First-principles data

Ga5InP3As3 (P3m1) by r2SCAN+SOC → ΔHf -0.44 eV atom⁻¹